Calculations on the reaction [C4H9S]* + Hf(NMe2)4 → NMe2* + [C4H9S]Hf(NMe2)3 (Hf(NMe2)4 = tetrakis(dimethylamido)hafnium) at a full inhibitor layer of butanethiol (bound by BuSH → C4H9S* + ½ H2; 5.3 per nm²) on W(110), with half a layer of O in threefold hollows (2×1) (1.70 nm² cell) with rev-vdW-DF2//r²SCAN+rVV10 (remark: not checked against measurements; an inhibitor lifts off the surface, over an unknown barrier; from a constrained structure, not a true saddle) yield a transition-state energy referenced to the reactants at infinite separation of 5.68 eV and a barrier height measured from the adsorbed state of 6.19 eV.

Calculations on the reaction O-H* + InMe3 → O-InMe2* + CH4 (InMe3 = trimethylindium) at a full inhibitor layer of aniline (bound by aniline + OH* → C6H6N* + H2O; 4.5 per nm²) on amorphous Al$_2$O$_3$ film surface with an areal OH density of 7.2/nm² (cell footprint 1.11 nm², gas pressure set to 10 Pa) with transition-state theory on r²SCAN+rVV10 (remark: not checked against measurements; one patch of a glass that a learned potential made; the slab has a lower form; with estimated vibrations) yield an Arrhenius E$_a$ of the reaction from the adsorbed state at 250 °C of 1.35 eV, a log10 of the prefactor of the reaction from the adsorbed state in s⁻¹ at 250 °C of 9.1, a base-10 logarithm of the unimolecular rate constant from the adsorbed state in s⁻¹ at 250 °C of -3.9, a log10 of the rate constant of the reverse reaction in s⁻¹ at 250 °C of 3.2 and a log10 of the reaction probability per surface collision at 250 °C of -16.3.

With optB88-vdW//r²SCAN+rVV10, we obtain for the reaction Ru(EtCp)2 → C14H17Ru* + H* (by C-H scission; Ru(EtCp)2 = bis(ethylcyclopentadienyl)ruthenium) at a full inhibitor layer of (dimethylamino)trimethylsilane (bound by SiMe3(NMe2) → SiC5H14N* + ½ H2; 2.0 per nm²) on clean rhodium (111) surface (0.99 nm² of surface per supercell) (remark: not checked against measurements; crowded by its periodic images; its electronic state is in doubt; r2SCAN+rVV10's magnetism here may be an artefact) a barrier height measured from the adsorbed state of 1.20 eV.

Calculations on the reaction O-H* + Y(MeCp)3 → O-Y(MeCp)2* + MeCpH (Y(MeCp)3 = tris(methylcyclopentadienyl)yttrium) on amorphous HfO2 with 6.7 OH per nm² (1.19 nm² cell, gas at 10 Pa) with transition-state theory on rev-vdW-DF2//r²SCAN+rVV10 (remark: this method missed its lab check on sticking probabilities; a lower path may exist; one patch of a glass that a learned potential made) yield a log10 of the rate constant of the reverse reaction in s⁻¹ at 250 °C of 10.2 and a log10 of the reaction probability per surface collision at 250 °C of 0.0.